First-principles data

r2SCAN+rVV10 gives PdBaSe2 in Cmcm (at 300 K) a frequency below which heat is carried (50%) of 44 cm-1 and a frequency below which heat is carried (90%) of 137 cm-1.
r²SCAN predicts that MoTaN in P4/nmm (at 300 K) has a frequency below which heat is carried (50%) of 119 cm-1 and a frequency below which heat is carried (90%) of 201 cm-1.
r2SCAN+rVV10 predicts that VCuRb2S4 in Fddd (at 600 K) has a frequency below which heat is carried (50%) of 40 cm-1 and a frequency below which heat is carried (90%) of 153 cm-1.
r²SCAN gives Y4O4S3 in Amm2 (at 300 K) a frequency below which heat is carried (50%) of 73 cm-1 and a frequency below which heat is carried (90%) of 231 cm-1.
r²SCAN gives Ca2BO3Cl in P2_1/c (at 300 K) a frequency below which heat is carried (50%) of 70 cm-1 and a frequency below which heat is carried (90%) of 176 cm-1.
r2SCAN+rVV10 gives GdSI in Pmmn (at 300 K) a frequency below which heat is carried (50%) of 54 cm-1 and a frequency below which heat is carried (90%) of 226 cm-1.
r2SCAN+rVV10 predicts that GeSiAsP in P3m1 (at 600 K) has a frequency below which heat is carried (50%) of 70 cm-1 and a frequency below which heat is carried (90%) of 161 cm-1.
r²SCAN predicts that Mg2SrN2 in P-3m1 (at 300 K) has a frequency below which heat is carried (50%) of 83 cm-1 and a frequency below which heat is carried (90%) of 263 cm-1.
r2SCAN+U predicts that Ni3Ba2F10 in C2/m (at 300 K) has a frequency below which heat is carried (50%) of 41 cm-1 and a frequency below which heat is carried (90%) of 218 cm-1.
r2SCAN+U predicts that VZn2O4 in C2/m (at 300 K) has a frequency below which heat is carried (50%) of 82 cm-1 and a frequency below which heat is carried (90%) of 313 cm-1.
r2SCAN+rVV10 predicts that CuAs2F12 in P-1 (at 300 K) has a frequency below which heat is carried (50%) of 49 cm-1 and a frequency below which heat is carried (90%) of 253 cm-1.
r2SCAN+U predicts that AlGaCoO4 in P4_122 (at 600 K) has a frequency below which heat is carried (50%) of 75 cm-1 and a frequency below which heat is carried (90%) of 131 cm-1.
r²SCAN predicts that phenakite-type Li2SeO4 (at 300 K) has a frequency below which heat is carried (50%) of 45 cm-1 and a frequency below which heat is carried (90%) of 110 cm-1.
r²SCAN gives Sn3Zn2O8 in P6_3mc (at 600 K) a frequency below which heat is carried (50%) of 60 cm-1 and a frequency below which heat is carried (90%) of 181 cm-1.
r²SCAN gives Gd2OS2 in P2_1/c (at 600 K) a frequency below which heat is carried (50%) of 43 cm-1 and a frequency below which heat is carried (90%) of 133 cm-1.
r2SCAN+rVV10 gives Ag3C2O6 in P-1 (at 300 K) a frequency below which heat is carried (50%) of 41 cm-1 and a frequency below which heat is carried (90%) of 158 cm-1.